Calculated properties

When the Ba₂CoSi₂O₇ (100) surface (space group P4̄2₁m) (outermost layer O, subsurface Ba) is calculated with r2SCAN+U, the perpendicular relaxation of the outermost oxygen atoms away from the slab's central plane is -0.07 Å.
We ran DFT-r2SCAN on NbCoAs (space group Pnma) and found that its magnetic moment per atom is 0.27 μ_B/atom.
When substitutional Pm on the Mg site (Pm_Mg) in alpha-magnesium pyrovanadate (4e site, x = 0.31, y = 0.11, z = 0.18, in the growth limit that most favours the defect) is calculated with r2SCAN with HSE06 band edges (remark: further charges may be stable), the energy of defect formation with the Fermi level at the gap centre is 1.12 eV.
We ran DFT-HSE06 on the (102) surface of juangodoyite Na2Cu(CO3)2 (space group P21/c) (ending in NaO over O, from the bulk band edges) and found that its electron affinity is 3.54 eV.